Simulation summary

Q: What does PBE+D4 give for Ga4AlAs4Sb (Imm2) (-3.6% uniaxial strain along [001], other dimensions held)?
A: The strain energy E$_s$ is 9.825 meV/atom and the σ (uniaxial, tension positive) is -3.717 GPa.

Q: What does MACE-MPA-0 (machine-learned potential) give for Sc$_2$GaAlO$_6$ (#146) (+3% (0001) biaxial strain)?
A: The strain energy E$_s$ is 22.14 meV/atom and the mean biaxial stress (tension positive) is 10.84 GPa.

Q: What does DFT-PBE give for W$_2$AuAl$_5$ (#123) (+1% (001) biaxial strain)?
A: The strain energy E$_s$ is 3.274 meV/atom and the mean biaxial stress (tension positive) is 3.349 GPa.

Task: estimate the MACE-MPA-0 (machine-learned potential) result for ordered RuGe$_{0.5}$Si$_{0.5}$ (#123) ((110) plane strained biaxially by +2%, remaining dimensions unchanged).
Answer: strain energy E$_s$ 18.24 meV/atom and mean biaxial stress (tension positive) 10.20 GPa